Simulation summary

Crystal, Space group, Case, Method, Remark, Result
Sc4Ge2Sb, I-42d, "substitutional Ga impurity at the Sb site (Ga_Sb), 1 of 4 replaced", r²SCAN+SOC, -, DOS within ~0.4 eV of EF 0.656 states/eV per atom
Sr2Mg3Ag2, C2/m, "Al substituting for Mg (next to 4 Ag and 2 Mg), 1 in 12", DFT (PBEsol), -, DOS within ~0.4 eV of EF 0.552 states/eV per atom
MnAl2Si, P63/mmc, -, mBEEF, -, DOS within ~0.4 eV of EF 0.451 states/eV per atom
corundum-type In2S3, -, "substitutional Te impurity at the In site (Te_In), 1 of 16 replaced", r²SCAN+D3(BJ), -, substitution energy 3.56 eV
ζ′-Au5Sn, -, "substitutional Lu impurity at the Au site (Lu_Au) (next to 10 Au and 2 Sn), 1 of 20 replaced", DFT (r2SCAN), -, lattice constant a 5.206 Å; c-axis length 14.39 Å; mean dopant–neighbour distance over the 12 closest atoms 3.001 Å; ΔV_atom/V_atom 1.836 %
InGeI3(110) slab, Cmcm, 8.3 Å thick layer, DFT-LDA, -, calculated E_gap 1.97 eV
YPd9In2, P4/mmm, "neutral Pd-on-In antisite, 24-atom cell", DFT (PBEsol), -, DOS within ~0.4 eV of EF 0.860 states/eV per atom
CaCr2HfO6, R3, "neutral O-site vacancy (V_O) (4-fold site), 40-atom supercell, referenced to the pure elements", DFT (PBEsol), -, ΔEf 4.95 eV
Cs2ThI6, -, "(111) film, thickness ≈ 14 Å, indices referred to the ordered cell, Cl substituted for the outermost I", DFT (PBEsol), -, electron affinity χ 2.24 eV
Bi2O2Te, I4/mmm, "Mg substituting for Bi, 10% Mg", DFT (PBEsol), -, DOS within ~0.4 eV of EF 0.160 states/eV per atom
Ti6FeCo3Zn2, I4mm, -, DFT (r2SCAN), doubtful, mean atomic volume 14.0 Å³ per atom
La2Sc2Ge2N, I4/mmm, -, DFT (r2SCAN), -, DOS within ~0.4 eV of EF 0.625 states/eV per atom
Ta11W, Cmmm, "(010) surface, 6.9 Å film", HISS, -, E_vac − EF 5.02 eV
Ti12Al2SnPb, P3m1, -, DFT (r2SCAN), -, ΔEf -0.26 eV/atom
FeIr2Ni, I-4m2, "(100) surface, 3.6 Å film", DFT (PBEsol), -, E_vac − EF 5.06 eV
BaCaZn(100) slab, P4/nmm, 9.6 Å thick layer, DFT (r2SCAN), -, E_vac − EF 2.71 eV
AgRh3Ni3Pt2, Cm, -, vdW-DF-cx, -, calculated E_gap 0.00 eV
MoPt6Pd, P4/mmm, "substitutional Cu impurity at the Pt site (Cu_Pt) (next to 4 Pd and 8 Pt), 1 of 24 replaced", hybrid DFT (HSE06), -, DOS within ~0.4 eV of EF 0.698 states/eV per atom
Cs3ReO5, Cmcm, -, TM, -, calculated largest Eg near the Fermi energy 2.836 eV; calculated gap between the highest occupied and lowest unoccupied levels 2.836 eV
ZnIn2S2Se2, P1, "P substituting for S (site 2 of 2), 1 in 10", r²SCAN+D3(BJ)-ATM, -, calculated largest Eg near the Fermi energy 0.921 eV; calculated gap between the highest occupied and lowest unoccupied levels 0.921 eV
BeGePAs, Cc, "neutral Ge-on-As antisite (Ge_As), 40-atom supercell, referenced to the pure elements", PET-OMAD-S (machine-learned potential), -, ΔEf 0.97 eV
Mg5Sc3(100) slab, I4/mmm, 10.0 Å thick layer, DFT (r2SCAN), -, E_surf 1.07 J/m2
Sc2HfIn, P4/mmm, -, r²SCAN+SOC, -, DOS within ~0.2 eV of EF 0.904 states/eV per atom; avg. Fermi velocity vF 3.333 10⁵ m/s
Ga2Al4N5P, P3m1, "neutral P-on-Al antisite (site 4 of 4), 36-atom cell", DFT (r2SCAN), -, average nearest-neighbor outward relaxation at the defect site 0.113 Å; max. displacement of host atoms 0.628 Å
Ta3B4, Immm, -, DFT (r2SCAN), -, DOS within ~0.4 eV of EF 0.260 states/eV per atom
Co2PdSi2, P4/mbm, "substitutional Ge impurity at the Si site (Ge_Si), 1 of 12 replaced", hybrid DFT (HSE06), doubtful: it includes the strain energy of another functional's geometry, substitution energy 0.90 eV
MgRuNiAl, F-43m, "(110) surface, 16.8 Å film", optB86b-vdW, -, E_vac − EF 4.53 eV
Sn6AsTe3S2(010) slab, C2/m, 19.1 Å thick layer, hybrid DFT (HSE06), -, calculated E_gap 0.00 eV
Y2ZnGa3(11-20) slab, P3m1, 4.3 Å thick layer, hybrid DFT (HSE06), -, E_vac − EF 3.54 eV
c-In2O3, -, "substitutional Mn impurity at the In site (Mn_In) (site 1 of 2), 1 of 16 replaced", DFT (PBEsol), -, total magnetization of the cell 3.926 μB; largest atomic spin magnetic moment 3.335 μB
NiBi2(110) slab, Pa-3, 9.2 Å thick layer, r²SCAN+rVV10, -, E_vac − EF 4.13 eV
Sr2CaNi9, R3m, -, PBEsol+DMFT, -, largest lasting magnetic moment of any d shell in the paramagnetic regime 0.286 μB; maximum equal-time d-shell moment 0.980 μB; effective mass enhancement 2.017